formula  case  theory  remark  differential reaction energy per molecule from 2.50 to 3.00 molecules/nm² (negative = favorable) [eV]  differential reaction energy per molecule from 3.00 to 3.75 molecules/nm² (negative = favorable) [eV]
pristine (111) facet of Pt  ordered monolayer of the phosphonic acid C10H6F17O3P (R-PO(OH)2 → RPO3H* + ½ H2, R = 1H,1H,2H,2H-perfluorodecyl)  r2SCAN+rVV10 on rev-vdW-DF2 geometries  not checked against measurements; a small difference, which magnifies errors  -2.4  -1.6